Calculated properties

When a sheet of InI3 is calculated with PBEsol, the direction-averaged hole mass mh (harmonic mean) is 0.583 m₀. We ran r²SCAN on CoPd2 (Immm) (+0.75% biaxial strain in the (001) plane) and found that its DOS near EF (about ±0.2 eV) is 0.612 states/eV per atom, its average electron speed at the Fermi level is 4.924 10⁵ m/s, its spin polarisation in the vicinity of the Fermi level is -59.72 %, its maximum atom-resolved spin moment is 2.253 Bohr magnetons, its ΔE vs. the undeformed cell is 1.278 meV/atom and its avg. in-plane stress (+ = tension) is 2.041 GPa.